First-principles data

β-Si$_3$N$_4$(0001) terminated by 6.0 NH$_2$ and 6.0 NH per nm², dosed with 5.3 HCl per nm², one impact of a neutral 25 eV Ar atom, at normal incidence onto a 0 K slab, aimed 0.1 Å from the highest Si, flight line 1.22 Å from H (height 4.1 Å above the top) and 0.33 Å from H (height 3.1 Å above the top) / r2SCAN molecular dynamics (remark: one trajectory, not a mean) / Ar projectile depth at deepest penetration (from the topmost host atom, positive downward): -0.23 Å / closest approach d$_{min}$ of the incident particle to any Cl atom: 2.20 Å / closest approach d$_{min}$ of the incident particle to any H atom: 1.54 Å / closest approach d$_{min}$ of the incident particle to any N atom: 1.89 Å / closest approach d$_{min}$ of the incident particle to any Si atom: 2.38 Å
rearranged form of amorphous Al2O3 with F, one impact of a neutral 15 eV Ar atom, incident along the normal, aimed at a point 0.1 Å from the middle of the widest gap between the top atoms, on a line that passes 0.39 Å from Al 1.4 Å below the top and 1.55 Å from O 0.9 Å below the top, slab at 0 K / r2SCAN molecular dynamics (remark: one trajectory, not a mean; a learned potential made the glass) / Ar projectile depth at deepest penetration (from the topmost host atom, positive downward): 0.00 Å / closest approach d$_{min}$ of the incident particle to any Al atom: 1.63 Å / closest approach d$_{min}$ of the incident particle to any F atom: 2.38 Å / closest approach d$_{min}$ of the incident particle to any O atom: 2.07 Å / peak recoil kinetic energy of any single Al atom in the slab: 3.76 eV / peak recoil kinetic energy of any single O atom in the slab: 3.90 eV